Calculated properties

Crystal & Space group & System & Functional & V/N [Å³ per atom] \\
\hline
Cu$_2$CaSiS$_2$Se$_2$ & Fmm2 & - & r2SCAN & 21.1 \\
NbZn2Al & P4/mmm & - & HISS+SOC & 15.0 \\
ZrTe$_2$ & R$\bar{3}$m & -1% biaxial strain in the (0001) plane & BEEF-vdW & 33.1 \\
Pb2SeTe & R-3m & -1.5% biaxial strain in the (0001) plane & PBEsol & 30.4 \\